Computed values

We ran vdW-DF2 on Ti4Pt4AlInSb2 in I-4, #82 (remark: doubtful: it includes the strain energy of another functional's geometry) and found that its E_mix (ref. Ti2Pt2InSb and Ti2Pt2AlSb, both I-42d) is -4.874 meV/atom.